According to GFN1-xTB (tight binding), As substituting for Si (next to 1 C) in Si3C (space group P-3m1) (16.7% As) (remark: doubtful: it relaxed to a cell whose proportions differ from the given one's by over 8%) has a density of states N(E) averaged over approximately E$_F$ ± 0.4 eV of 0.396 states/eV per atom. According to rev-vdW-DF2, a (100) slab of orthorhombic tungsten diphosphide (t$_{film}$ = 4.7 Å) (remark: doubtful) has a density of states N(E) averaged over approximately E$_F$ ± 0.2 eV of 0.627 states/eV per atom. At the GGA-PBEsol level, a neutral Pt vacancy in Ba2Pt6GaGe (space group R-3m) (30-atom cell) shows a density of states N(E) averaged over approximately E$_F$ ± 0.4 eV of 0.374 states/eV per atom. At the r2SCAN+rVV10 level, a neutral oxygen interstitial defect (O$_{i}$) in monoclinic yttrium gallium iodide (YGaI$_4$) (space group C2/m) (36-atom supercell) shows a largest displacement magnitude among host-lattice atoms of 2.310 angstrom.